Formula; Case; Method; Remark; Fermi contact term a_iso for ⁶⁷Zn [MHz]; Smallest-magnitude principal component of the zinc-67 hyperfine interaction [MHz]; ⁶⁷Zn hyperfine principal value (intermediate in magnitude) [MHz]; ⁶⁷Zn hyperfine coupling Azz (largest-magnitude principal value) [MHz]
amorphous Ga-Zn oxide (Ga:Zn = 1:5); "Zn atom (neighbours O at 1.94, 1.97, 1.99 and 2.16 Å; H at 1.77 Å; nearest metal Zn at 2.69 Å; 1.77 Å from the defect) at interstitial H (charge 0; as H on metal; nearest metals Zn at 1.8 Å, Zn at 1.8 Å, Zn at 2.6 Å, Zn at 2.7 Å and Zn at 3.1 Å)"; HSE06 on r2SCAN geometries; "a learned potential made the glass; the structure isn't a minimum in HSE06; the isotropic part lacks core polarization; this form is never the stable one in HSE06"; -61.1; -44.7; -66.2; -72.6
amorphous oxide of Ga and Zn in the atomic ratio 1:1; "Zn atom (neighbours O at 1.93, 1.97, 1.97 and 2.18 Å; nearest metal Ga at 2.92 Å; 3.25 Å from the defect) at an O vacancy (charge +1; the missing O was bonded to 2 Ga and 1 Zn; nearest metals Zn at 1.9 Å, Ga at 2.1 Å, Ga at 2.3 Å, Ga at 3.2 Å and Zn at 3.2 Å)"; LAK on r2SCAN geometries; "not checked against measurements; a learned potential made the glass; it may ionize in a larger cell; the isotropic part lacks core polarization; this form is never the stable one in HSE06"; 25.3; 23.6; 24.8; 27.6
amorphous InGaZnO4 (cooled at 3 K/ps); "Zn atom (neighbours O at 1.91, 1.93, 2.00 and 2.16 Å; H at 1.67 Å; nearest metal Zn at 2.81 Å; 1.67 Å from the defect) at interstitial H (charge 0; as H on metal; nearest metals Zn at 1.7 Å, Zn at 1.7 Å, Ga at 2.8 Å, In at 3.1 Å and In at 3.2 Å)"; LAK on r2SCAN geometries; "a learned potential made the glass; the structure isn't a minimum in HSE06; the isotropic part lacks core polarization; this form is never the stable one in HSE06"; -59.7; -47.5; -50.6; -81.0
amorphous oxide of Ga and Zn in the atomic ratio 1:2; "Zn atom (neighbours O at 2.01, 2.03 and 2.15 Å; nearest metal Zn at 2.90 Å; 1.8 Å from the defect) with the most spin in its sphere at an O vacancy (charge +1; the missing O was bonded to 4 Zn; nearest metals Zn at 1.8 Å, Zn at 2.4 Å, Zn at 2.5 Å, Zn at 2.5 Å and Ga at 3.2 Å)"; HSE06 on r2SCAN geometries; "not checked against measurements; a learned potential made the glass; the isotropic part lacks core polarization; this form is never the stable one in HSE06"; 559; 549; 550; 576
amorphous In-Ga-Zn oxide (In:Ga:Zn = 1:1:2); "Zn atom (neighbours O at 1.97, 1.98, 2.01 and 2.02 Å; nearest metal Zn at 2.89 Å; 5.1 Å from the defect) at an O vacancy holding one H (charge 0; as H on metal; the missing O was bonded to 2 Ga and 1 Zn; nearest metals Ga at 1.9 Å, Zn at 2.5 Å, Ga at 2.7 Å, Zn at 3.1 Å and Zn at 3.2 Å)"; HSE06 on r2SCAN geometries; "not checked against measurements; a learned potential made the glass; the isotropic part lacks core polarization; this form is never the stable one in HSE06"; 18.5; 17.5; 17.7; 20.1
a-InGaZnO (In:Ga:Zn = 4:2:3); "Zn atom (neighbours O at 1.97, 1.98, 2.15 and 2.20 Å; nearest metal In at 3.06 Å; 2.03 Å from the defect) at an O vacancy (charge +1; the missing O was bonded to 3 In and 1 Zn; nearest metals Zn at 2.0 Å, In at 2.1 Å, In at 2.6 Å, In at 3.1 Å and Zn at 3.6 Å)"; LAK on r2SCAN geometries; "not checked against measurements; a learned potential made the glass; it may ionize in a larger cell; the isotropic part lacks core polarization; this form is never the stable one in HSE06"; 73.4; 70.6; 71.7; 78.0
a-InGaZnO (In:Ga:Zn = 1:3:6); "Zn atom (neighbours O at 1.89, 1.93, 2.01 and 2.05 Å; nearest metal In at 3.08 Å; 4.38 Å from the defect) at an O vacancy (charge +1; the missing O was bonded to 1 Ga and 3 Zn; nearest metals Ga at 1.7 Å, Zn at 2.1 Å, Zn at 2.4 Å, Zn at 2.7 Å and Zn at 3.3 Å)"; DFT-r2SCAN; "not checked against measurements; a learned potential made the glass; the isotropic part lacks core polarization; this form is never the stable one in HSE06"; 24.1; 23.1; 23.5; 25.9
a-InGaZnO (In:Ga:Zn = 1:1:4); "Zn atom (neighbours O at 1.93, 1.95 and 1.99 Å; nearest metal Zn at 2.89 Å; 1.93 Å from the defect) at an O vacancy (charge +1; the missing O was bonded to 4 Zn; nearest metals Zn at 1.8 Å, Zn at 1.9 Å, Zn at 2.0 Å, Zn at 2.3 Å and Ga at 3.5 Å)"; LAK on r2SCAN geometries; "not checked against measurements; a learned potential made the glass; the isotropic part lacks core polarization; this form is never the stable one in HSE06"; 82.0; 73.0; 76.0; 97.0
amorphous Ga-Zn oxide (Ga:Zn = 2:1); "Zn atom (neighbours O at 1.91, 1.94, 1.97 and 2.02 Å; nearest metal Ga at 2.97 Å; 4.32 Å from the defect) at an O vacancy (charge +1; the missing O was bonded to 2 Ga and 1 Zn; nearest metals Ga at 1.8 Å, Zn at 2.4 Å, Ga at 3.0 Å, Ga at 3.1 Å and Ga at 3.2 Å)"; LAK on r2SCAN geometries; "not checked against measurements; a learned potential made the glass; the isotropic part lacks core polarization; this form is never the stable one in HSE06"; 7.7; 6.9; 7.2; 9.1
amorphous In-Ga-Zn oxide (In:Ga:Zn = 1:2:1); "Zn atom (neighbours O at 1.92, 1.96, 1.97 and 2.10 Å; nearest metal Ga at 2.89 Å; 4.57 Å from the defect) at an O vacancy (charge +1; the missing O was bonded to 1 In and 2 Ga; nearest metals Ga at 1.7 Å, In at 2.7 Å, Ga at 2.9 Å, Ga at 3.0 Å and Zn at 3.1 Å)"; LAK on r2SCAN geometries; "not checked against measurements; a learned potential made the glass; the isotropic part lacks core polarization; this form is never the stable one in HSE06"; 9.6; 8.7; 9.1; 11.0
amorphous oxide of In and Zn in the atomic ratio 5:1; "Zn atom (neighbours O at 1.98, 2.03, 2.03 and 2.09 Å; H at 1.85 Å; nearest metal Zn at 2.98 Å; 1.85 Å from the defect) at interstitial H (charge 0; as H on metal; nearest metals Zn at 1.9 Å, Zn at 2.8 Å, Zn at 3.0 Å, In at 3.0 Å and In at 3.1 Å)"; HSE06 on r2SCAN geometries; "a learned potential made the glass; the isotropic part lacks core polarization; this form is never the stable one in HSE06"; -36.8; -27.7; -36.2; -46.5
amorphous In-Ga-Zn oxide (In:Ga:Zn = 3:1:2); "Zn atom (neighbours O at 1.92, 1.97, 2.00 and 2.05 Å; H at 1.73 Å; nearest metal In at 2.93 Å; 1.73 Å from the defect) at interstitial H (charge 0; as H on metal; nearest metals Zn at 1.7 Å, In at 1.9 Å, In at 2.8 Å, Zn at 2.9 Å and Zn at 3.0 Å)"; LAK on r2SCAN geometries; "a learned potential made the glass; the structure isn't a minimum in HSE06; the isotropic part lacks core polarization; this form is never the stable one in HSE06"; -48.4; -30.0; -51.4; -63.9
amorphous oxide of In and Zn in the atomic ratio 1:3; "Zn atom (neighbours O at 1.96, 1.98, 1.99 and 2.05 Å; nearest metal Zn at 2.86 Å; 3.84 Å from the defect) at interstitial H (charge 0; as H on metal; nearest metals Zn at 1.9 Å, Zn at 2.2 Å, Zn at 2.7 Å, Zn at 2.7 Å and Zn at 2.9 Å)"; HSE06 on r2SCAN geometries; "a learned potential made the glass; the isotropic part lacks core polarization; this form is never the stable one in HSE06"; 0.9; 0.0; -0.3; 2.9
amorphous oxide of In and Zn in the atomic ratio 1:5; "Zn atom (neighbours O at 1.90 and 1.93 Å; nearest metal Zn at 2.69 Å; 2.02 Å from the defect) at an O vacancy (charge +1; the missing O was bonded to 1 In and 4 Zn; nearest metals Zn at 2.0 Å, Zn at 2.0 Å, Zn at 2.0 Å, In at 2.5 Å and Zn at 2.7 Å)"; LAK on r2SCAN geometries; "not checked against measurements; a learned potential made the glass; it may ionize in a larger cell; the isotropic part lacks core polarization; this form is never the stable one in HSE06"; 123; 115; 120; 135
amorphous oxide of Ga and Zn in the atomic ratio 5:1; "Zn atom (neighbours O at 1.93, 1.96, 2.02 and 2.24 Å; nearest metal Ga at 2.89 Å; 4.42 Å from the defect) at an O vacancy holding one H (charge 0; as H on metal; the missing O was bonded to 3 Ga; nearest metals Ga at 1.9 Å, Ga at 1.9 Å, Ga at 2.0 Å, Ga at 3.6 Å and Zn at 3.7 Å)"; LAK on r2SCAN geometries; "not checked against measurements; a learned potential made the glass; the isotropic part lacks core polarization; this form is never the stable one in HSE06"; 15.0; 14.2; 14.3; 16.5